M06-SX gives LiSbS₂ (space group Pnma) a calculated E_gap of 2.66 eV.

vdW-DF-C09 predicts that PbSn2ZnTe4 (space group P2/m) has a calculated E_gap of 0.00 eV.

vdW-DF2 gives Cu₆TaVTe₈ (space group P4̄m2) a calculated E_gap of 0.68 eV.

WC gives chalcopyrite CuGaTe₂ a calculated E_gap of 0.25 eV. Experimentally, it has a band gap of 1.24 eV (300 K, p-type).

HSE06 gives BaTaO₃ (space group Pm3̄m) (using the BaPuO₃ cell parameters) a calculated E_gap of 0.00 eV.

HSE06 predicts that BaTiS₄ (space group C2/c) (+2% biaxial strain parallel to (100), zero out-of-plane strain) has a calculated E_gap of 2.28 eV.

r2SCAN predicts that MnPtS2 (space group R-3m) (no spin) has a calculated E_gap of 0.00 eV.

HSE06 gives Ba₂SnO₄ (space group Fddd) a calculated E_gap of 4.24 eV.